Simulation summary

When amorphous In26Sn11.7O62.3 is calculated with r2SCAN with HSE06's shift (remark: a learned potential made the glass), the refractive index at 633 nm is 2.112.

We ran r2SCAN with HSE06's shift on amorphous Sn43Ga37Zn20 oxide (remark: a learned potential made the glass) and found that its refractive index at 633 nm is 2.026.